Calculated properties

Crystal  Space group  Functional  Result
cubic Pt₂Y  Fd3̄m, #227  r2SCAN  N(E_F) including spin-orbit coupling 0.37 per eV per atom; cohesive energy per atom with spin-orbit coupling (SOC) 5.95 eV/atom
Y3NiGa3Sn2  P-62m  r2SCAN  N(E_F) including spin-orbit coupling 0.53 per eV per atom
tetragonal Pt₉Ni₂Co  P4/mmm, #123  r2SCAN  N(E_F) including spin-orbit coupling 1.24 per eV per atom; cohesive energy per atom with spin-orbit coupling (SOC) 5.10 eV/atom
monoclinic TaZrSe₄  C2/m, #12  r²SCAN+rVV10  N(E_F) including spin-orbit coupling 0.36 per eV per atom
Ba3RhAu  P21/m  r2SCAN  N(E_F) including spin-orbit coupling 0.44 per eV per atom
orthorhombic Al₃Cu₂CoZr₂Hf  Amm2, #38  r2SCAN  N(E_F) including spin-orbit coupling 0.69 per eV per atom; cohesive energy per atom with spin-orbit coupling (SOC) 4.99 eV/atom
hexagonal BiZr₄SbP₂  P6̄m2, #187  r2SCAN  N(E_F) including spin-orbit coupling 0.24 per eV per atom
monoclinic TaHf₃B₄  Pm, #6  r2SCAN  N(E_F) including spin-orbit coupling 0.35 per eV per atom; cohesive energy per atom with spin-orbit coupling (SOC) 7.11 eV/atom
cubic InPtNiMn  F4̄3m, #216  r2SCAN  N(E_F) including spin-orbit coupling 0.60 per eV per atom
cubic RhCoHf₂  Fm3̄m, #225  r2SCAN  N(E_F) including spin-orbit coupling 0.47 per eV per atom; cohesive energy per atom with spin-orbit coupling (SOC) 6.11 eV/atom
hexagonal InAu₂Mg₃La₃  P6̄2m, #189  r2SCAN  N(E_F) including spin-orbit coupling 0.74 per eV per atom
monoclinic Mo₃Ta₅  P2/m, #10  r2SCAN  N(E_F) including spin-orbit coupling 0.76 per eV per atom